First-principles data

With r²SCAN+rVV10, we obtain for Co substituting for Ag in RbKAg2Te2 (space group P-3m1) (1 in 8) a ΔE_sub of 1.19 eV.
With MACE-MPA-0+D3(BJ) (machine-learned potential), we obtain for a N-on-S substitution in BaIn2S2Se2 (space group Cccm) (sublattice concentration 1/8) a ΔE_sub of 3.14 eV.
Calculations on a Sb-on-Sn substitution in ordered Mg1.5Cd0.5SnO4 (space group C2/m) (sublattice concentration 1/4) with r2SCAN (remark: doubtful) yield a ΔE_sub of 2.15 eV.
With LDA, we obtain for a P-on-S substitution (next to 5 Pb and 1 Sn) in Pb4SnS5 (space group C2/m) (sublattice concentration 1/15) (remark: doubtful: it includes the strain energy of another functional's geometry) a ΔE_sub of 1.09 eV.
With PET-MAD-S 1.6 (machine-learned potential), we obtain for a S-on-B substitution in AlB2-type zirconium diboride (space group P6/mmm) (sublattice concentration 1/16) a ΔE_sub of 2.43 eV.
Calculations on a Sn-on-In substitution (next to 3 As and 1 P) in ordered In0.4Ga0.6P0.2As0.8 (space group Cm) (sublattice concentration 1/6) with PBEsol (remark: doubtful) yield a ΔE_sub of 0.88 eV.
With r²SCAN+D3(BJ)-ATM, we obtain for Sb substituting for Si in γ-Y2Si2O7 (space group P21/c) (1 in 8) a ΔE_sub of 6.81 eV.
With WC, we obtain for a Bi-on-S substitution (next to 3 Cd and 1 Mg) in Mg2Cd3HgS6 (space group Cm) (sublattice concentration 1/18) (remark: doubtful: it includes the strain energy of another functional's geometry) a ΔE_sub of 3.23 eV.
With r2SCAN, we obtain for a Ni-on-Cu substitution (next to 6 Ag and 6 Cu) in Ag3Cu2Al2 (space group R3m) (sublattice concentration 1/8) a ΔE_sub of 0.41 eV.
With HSE06, we obtain for a Si-on-Ga substitution (next to 2 As and 2 P) in Ga3Al4PAs6 (space group Cm) (sublattice concentration 1/6) (remark: doubtful: it includes the strain energy of another functional's geometry) a ΔE_sub of 1.82 eV.
With rVV10, we obtain for As substituting for S (site 3 of 7) in TaMo3S7Se (space group P3m1) (1 in 28) a ΔE_sub of 2.38 eV.
With PBEsol, we obtain for an Al-on-Ga substitution in Sc4Ru2GaSn (space group R-3m) (sublattice concentration 1/4) a ΔE_sub of 0.32 eV.